DFT-HSE06 run on Mg2AgO6I (R3), neutral Ag vacancy, 40-atom cell, from the pure elements (remark: doubtful: it includes the strain energy of another functional's geometry) finished: formation energy E_f = 1.47 eV